Calculated properties

Calculations on PdRu₇Ge₄ (P3̄m1, No. 164) with optPBE-vdW yield a computed bandgap energy of 0.00 eV.

Calculations on Sr₃MoO₆ (P2₁/c, No. 14) (under 8 GPa) with DFT-PBEsol yield a cell volume per atom of 13.6 Å^3/atom.

With DFT-r2SCAN, we obtain for Cs₂PdTeO₆ (P3̄m1, No. 164) a cell volume per atom of 19.2 Å^3/atom.

With r2SCAN+rVV10, we obtain for SiTe2 (Pa-3) (+1.6% uniaxial strain along [111]) an electronic density of states near the Fermi level (within about 0.4 eV) of 0.562 states/eV per atom.

With DFT-r2SCAN, we obtain for Ba₂Au₆Tl₅Pb (Pm, No. 6) a cell volume per atom of 26.6 Å^3/atom.

With DFT-r2SCAN, we obtain for LuCu₂Ni₂In (P4̄m2, No. 115) an electronic density of states near the Fermi level (within about 0.4 eV) of 0.602 states/eV per atom.

With rVV10, we obtain for TiWS₃Se (P3m1, No. 156) (with the lattice vectors of NbWS₃Se) a C33 of 47.35 GPa, a C44 of 6.58 GPa and a VRH Poisson's ratio of 0.282.

Calculations on ZrTiPd₂Cu₂Al₂ (P4̄m2, No. 115) (under uniaxial strain of +2.25% in the [001] direction) with TPSS yield a computed bandgap energy of 0.00 eV.

Calculations on Ti₄Pt₅Pd (P4/mmm, No. 123) with DFT-HSE06 yield a computed bandgap energy of 0.00 eV.

With DFT-r2SCAN, we obtain for Fr₂CuCl₅ (P4/mmm, No. 123) a ρ_calc of 4.148 g/cm3, an average nearest-neighbor distance ⟨dNN⟩ of 2.664 angstrom, a unit cell dimension a of 7.306 angstrom, a c of 5.151 angstrom and an average distance from the Cl site to its first coordination shell of 2.383 angstrom.

Calculations on Zn₃SeTe₂ (Cc, No. 9) with Stillinger-Weber (force field) yield a cell volume per atom of 26.4 Å^3/atom.

With DFT-r2SCAN, we obtain for 211 MAX phase Zr₂AlC a C33 of 240.6 GPa, a C44 of 95.00 GPa, a VRH Poisson's ratio of 0.198, a longitudinal sound velocity vl (polycrystalline) of 7.049 km/s, a polycrystalline shear wave velocity of 4.324 km/s and a Debye temperature from elastic constants of 548.3 K.